Computed values

Q: What does RPBE give for Y/Au(100) (single adatom) (remark: the same calculation in r2SCAN+rVV10 missed its lab check on barriers; the adatom is metastable, as it's lower once it enters or rearranges the surface)?
A: The hopping diffusion barrier E_hop along the lowest-barrier direction is 0.693 eV and the exchange diffusion barrier with a surface atom is 0.024 eV.

Task: estimate the DFT (PBEsol) result for a single Mn adatom on Cu(100) under 3% of biaxial tension (remark: not checked against measurements).
Answer: hopping diffusion barrier E_hop along the lowest-barrier direction 0.567 eV and exchange diffusion barrier with a surface atom 0.574 eV

Q: What does RPBE give for Ta/Rh(111) (single adatom) (remark: the same calculation in r2SCAN+rVV10 missed its lab check on barriers)?
A: The hopping diffusion barrier E_hop along the lowest-barrier direction is 0.385 eV.

Task: estimate the DFT (PBEsol) result for Cu/Ni(2 ML)/Ru(0001) (single adatom, pseudomorphic film) (remark: not checked against measurements; the search for paths was incomplete; the adatom is metastable, as it's lower once it enters or rearranges the surface; a saddle lies slightly off the traced path; a lower route may have been missed; it's partly embedded in the top layer; the added element's arrangement is assumed).
Answer: hopping diffusion barrier E_hop along the lowest-barrier direction 0.338 eV

Q: What does DFT (PBEsol) give for B/Pt(100) (single adatom) (remark: the same calculation in r2SCAN+rVV10 missed its lab check on barriers; the saddle lies beneath the surface)?
A: The hopping diffusion barrier E_hop along the lowest-barrier direction is 1.573 eV.

Q: What does DFT (PBEsol) give for Au single adatom on one-layer WSe₂, 3% biaxial stretch (remark: the same calculation in r2SCAN+rVV10 missed its lab check on barriers)?
A: The hopping diffusion barrier E_hop along the lowest-barrier direction is 0.103 eV.

Q: What does r2SCAN+rVV10 give for Ge/Al(111) (single adatom) (remark: this method missed its lab check on barriers)?
A: The hopping diffusion barrier E_hop along the lowest-barrier direction is 0.052 eV.